r2SCAN gives monoclinic TaPd2Pt4 (C2/m) a 450 nm reflectance of 61 %, a 550 nm reflectance of 59 %, a 633 nm reflectance of 62 % and a 650 nm reflectance of 63 %.
r2SCAN gives hexagonal LaRhPdIn (P-6m2) a 450 nm reflectance of 52 %, a 550 nm reflectance of 49 %, a 633 nm reflectance of 50 % and a 650 nm reflectance of 51 %.
r2SCAN predicts that monoclinic Sc6Si2Se3S (C2/m) has a 450 nm reflectance of 33 %, a 550 nm reflectance of 39 %, a 633 nm reflectance of 42 % and a 650 nm reflectance of 42 %.
r2SCAN gives orthorhombic YMoSi (Pnma) a 450 nm reflectance of 52 %, a 550 nm reflectance of 50 %, a 633 nm reflectance of 51 % and a 650 nm reflectance of 51 %.